Crystal & Space group & Theory & Result \\
\hline
Sc$_{2}$ZrPd$_{3}$ & Cmmm & r²SCAN & ε$_{1}$ at 633 nm -6.5; ε″(633 nm) 7.0 \\
Y$_{2}$MgRh$_{2}$ & C2/c & r²SCAN & ΔH$_{f}$ -0.71 eV atom⁻¹ \\
Sr$_{2}$TlSi$_{2}$ & Cmmm & r²SCAN & density of states at the Fermi level with spin-orbit coupling 0.41 per eV per atom \\
WIr$_{2}$ & Cmcm & r²SCAN & absorption cross section per particle volume (C$_{abs}$/V) for a small sphere immersed in water, 400 to 700 nm 7.2 μm²/μm³; absorption cross section per particle volume (C$_{abs}$/V) for a small sphere immersed in water, 700 to 1350 nm 3.9 μm²/μm³ \\
PbPtH2F8 & C2/m & r2SCAN+SOC & valence-band spin splitting 0.00 meV; valence-band spin-splitting coefficient α 0.00 eV Å; conduction-electron spin splitting 0.00 meV; conduction-band spin-splitting coefficient α 0.00 eV Å \\
CoAlGe & Pnma & r²SCAN & magnitude of C$_{Q}$(Al) 11.8 MHz; max. NQR freq. (Al) 3.20 MHz; electric field gradient V$_{zz}$ at Ge -9.53 ×10²¹ V/m²; asymmetry parameter η of the Ge EFG tensor 0.84; magnitude of C$_{Q}$(Ge) 45.2 MHz; max. NQR freq. (Ge) 7.07 MHz \\
CsKCoCl4 & P21/m & r2SCAN+U+rVV10 & average Bader charge of Cs 0.88 e; average Bader charge of K 0.87 e; average Bader charge of Co 1.18 e; average Bader charge of Cl -0.73 e \\
K4Hf5O12 & P-3m1 & r²SCAN & energy offset between the first and second valence bands 0.12 eV \\